With r²SCAN+rVV10, we obtain for the band of the Mo-O stretch of O bonded to Mo (one mode per cell) at the reacting site before the step O-MoOCl3* + H2S → O-MoOCl2(SH)* + HCl (earlier: MoOCl4 binds at O-H and loses Cl as HCl) on low-cristobalite SiO₂(101) (single-silanol coverage: 4.9 nm⁻²) (1.6 nm² surface cell) a mean bond length ⟨r⟩ of the stretching bonds of 1.652 Å and a k_∥ (Cartesian, interatomic, along the bond) of 55.6 eV/Å².
Calculations on NH₃-induced Si–Si bond breaking in the water-solvated silicon model cluster SiH₃-SiH₃ (extra explicit H2O: 3, etchant: 1 mol/L, pathway: direct, no adduct) with ωB97M-V/C-PCM//B3LYP-D4 (remark: this method missed its lab check) yield a relative free energy of intermediate 1 from the separated reactants, bond broken and center carrying a new group, 25 °C of 130.8 kJ mol⁻¹, a free energy of intermediate 2, with the bond cleaved and a new group on the centre, relative to the isolated reactants at 25 °C of 110.6 kJ mol⁻¹ and a G(TS3, 2 H transfers) − ΣG(isolated reactants) at 25 °C of 111.7 kJ mol⁻¹.
Calculations on a freestanding Hf₀.₅Zr₀.₅O₂ membrane with (110) faces and 8 cation layers, derived from the monoclinic P21/c polymorph (1 HF adsorbed on each side of the slab per 38 Å² cell, alternating Hf and Zr cation planes) with r²SCAN+rVV10 (remark: not checked against measurements; sensitive to the arrangement of H) yield an effective coordination number (ECN) in cation layer 7, counting from the face with higher E_vac of 6.8 and an effective coordination number (ECN) in cation layer 8, counting from the face with higher E_vac of 5.8.
Calculations on a 6-layer stack of BN in Ab Bc Ab Ca Bc Ca stacking (bottom-up stacking notation, uppercase anions) with HSE06-D3(BJ) on r²SCAN+rVV10 geometries (remark: not checked against measurements) yield an electrostatic potential difference (vacuum above minus vacuum below) of -127.8 mV and an out-of-plane 2D polarization (positive upward) of -1.132 pC/m.